formula; symmetry; system; method; maximum local spin moment [μB]
NdSF; P4/nmm; (001) surface, 6.8 Å film; HISS; 2.935